First-principles data

Compound & Symmetry & Method & Result \\
\hline
TaPtSi & F-43m & vdW-DF-cx & theoretical energy band gap 0.00 eV \\
BiNiO3 & R3m & CHGNet 0.3.0 (machine-learned potential) & lowest optical-branch frequency at the BZ center (negative for an imaginary mode) 94.57 cm^-1 \\